[HSE06] Co-Al compound CoAl2 in #123, neutral V(Co) center, 24-atom simulation cell, Al-rich chemical potentials (remark: doubtful: it includes the strain energy of another functional's geometry): ΔEf = 0.76 eV
[PBEsol] Nb-Co compound NbCo7 in #225, neutral V(Nb) center, 32-atom simulation cell, Nb-rich chemical potentials: ΔEf = 2.12 eV
[PET-OMat-S (machine-learned potential)] Cl6KNa2Sb in #146, neutral Cl(i) center, 30-atom host supercell, chemical potentials taken from the elemental phases: ΔEf = 0.24 eV
[r2SCAN] MgSc2HfO6 (magnesium scandium hafnium oxide) in #146, neutral Sc(i) center, 40-atom host supercell, chemical potentials taken from the elemental phases: ΔEf = 3.51 eV
[HSE06] MnCo2Al in P4/mmm, neutral Co-on-Al antisite, 32-atom cell, from the pure elements (remark: doubtful: it includes the strain energy of another functional's geometry): ΔEf = -1.26 eV
[PBEsol] Ag3S3SeV in #160, neutral v(Ag) center, 32-atom host supercell, chemical potentials taken from the elemental phases: ΔEf = 0.66 eV
[r²SCAN+D4] BeHg3Te4 (beryllium mercury telluride) in #215, neutral V(Hg) center, 32-atom host supercell, chemical potentials taken from the elemental phases (remark: doubtful: it includes the strain energy of another functional's geometry): ΔEf = 1.42 eV
[r2SCAN] LaScNi10 in Pmmm, neutral Ni vacancy (site 1 of 5), 24-atom cell, from the pure elements: ΔEf = 1.72 eV
[rSCAN] AgSn4Sb5 (silver tin antimonide) in #139, neutral V(Sb) center (next to 4 Ag and 2 Sn), 50-atom host supercell, chemical potentials taken from the elemental phases (remark: doubtful: it includes the strain energy of another functional's geometry): ΔEf = 0.06 eV
[rev-vdW-DF2] Hg3Zn3Se4Te2 in Cm, neutral Zn interstitial, 36-atom cell, from the pure elements (remark: doubtful: it includes the strain energy of another functional's geometry): ΔEf = 0.37 eV
[HSE06] CaLu2O4 (calcium lutetium oxide) in #227, neutral V(O) center, 28-atom host supercell, chemical potentials taken from the elemental phases (remark: doubtful: it includes the strain energy of another functional's geometry): ΔEf = 6.63 eV
[rVV10] NbS2Se6W3 in #44, neutral Se(W) center (next to 4 S and 2 Se), 24-atom host supercell, chemical potentials taken from the elemental phases: ΔEf = 3.85 eV
[HSE06+D3(BJ)] ZrTa2Pt2Se10 (zirconium tantalum platinum selenide) in #156, neutral V(Ta) center (site 2 of 2), 45-atom host supercell, chemical potentials taken from the elemental phases (remark: doubtful: it includes the strain energy of another functional's geometry): ΔEf = 3.62 eV
[PBEsol] ordered GaP0.375As0.375Sb0.25 in #38, neutral V(Ga) center (next to 4 As), 32-atom host supercell, chemical potentials taken from the elemental phases (remark: doubtful): ΔEf = 2.81 eV
[PBEsol] rhombohedral sodium azide, neutral V(Na) center, 32-atom simulation cell, N-rich chemical potentials: ΔEf = 3.31 eV
[HSE06+D3(BJ)] ZrPtSe4 in C2/m, neutral Li interstitial, 36-atom cell, from the pure elements (remark: doubtful: it includes the strain energy of another functional's geometry): ΔEf = -1.50 eV
[r2SCAN] ordered ZnS0.5Se0.25Te0.25 in #82, neutral Li(i) center, 32-atom host supercell, chemical potentials taken from the elemental phases: ΔEf = 0.99 eV
[MACE-MPA-0 (machine-learned potential)] Zr2FePtSb2 (zirconium iron platinum antimonide) in #122, neutral V(Pt) center, 24-atom host supercell, chemical potentials taken from the elemental phases: ΔEf = 2.28 eV
[HSE06] V-Rh-Pt compound VRh2Pt in #40, neutral v(Rh) center (next to 2 Pt, 6 Rh and 4 V), 32-atom host supercell, chemical potentials taken from the elemental phases (remark: doubtful: it includes the strain energy of another functional's geometry): ΔEf = 2.30 eV
[r2SCAN] AgCu2BiF8 (silver copper bismuth fluoride) in #97, neutral Ag(i) center, 24-atom host supercell, chemical potentials taken from the elemental phases: ΔEf = 1.51 eV
[r²SCAN+D3(BJ)-ATM] BaMg2As2O8 in R-3, neutral Ba vacancy, 52-atom cell, from the pure elements: ΔEf = 12.17 eV
[SevenNet-l3i5 (machine-learned potential)] Cd2Hg5Te7 in I-4m2, neutral Hg vacancy (site 3 of 3), 28-atom cell, from the pure elements: ΔEf = 0.94 eV
[r2SCAN] Sc3ZnO in Pm-3m, neutral Ar interstitial, 40-atom cell, from the pure elements: ΔEf = 6.50 eV
[r²SCAN+D4] ordered In1.5Ga0.5S1.5Se1.5 in #146, neutral V(Ga) center, 40-atom host supercell, chemical potentials taken from the elemental phases: ΔEf = 4.12 eV